First-principles data

regular Si atom (as a self-trapping site) near the interface of Si4O5N2 on Si(001), 1.8 Å deep in the a-Si4O5N2 layer measured from interface 1, bonded to 4 N by HISS (remark: one site in one model; shallow levels aren't counted) => stable charge state throughout the Si band gap 0.00 e
interstitial O atom near the interface of a SiO2 layer on Si(110), Δz = 1.7 Å into Si from interface 1, 2 Si bonded in the 0 state, 2 Si in the -2 state by DFT-r2SCAN (remark: one site in one model; shallow levels aren't counted; the defect moves or rebonds away from this site) => stable charge state throughout the Si band gap 0.00 e
nitrogen vacancy (V_N) in the vicinity of the Si3N4/Si(111) interface, 2.4 Å deep in the a-Si3N4 layer measured from interface 1, bonded to 3 Si by DFT-r2SCAN (remark: one site in one model; shallow levels aren't counted) => stable charge state throughout the Si band gap 1 e
As≡Si3 in place of •Si≡Si3 near the (001) Si/HfO2 interface, d = 0.6 Å into Si, interface 1: upper Si(001)/HfO2 by DFT-r2SCAN (remark: one site in one model; shallow levels aren't counted) => stable charge state throughout the Si band gap 0.00 e
O vacancy with added 2 F near the interface of Al-doped HfO2/SiO2 on Si(001), 0.5 Å into the amorphous SiO2 from interface 2, the first interface of SiO2 with HfO2 by DFT-HSE06 (remark: one site in one model; shallow levels aren't counted) => stable charge state throughout the Si band gap 0.00 e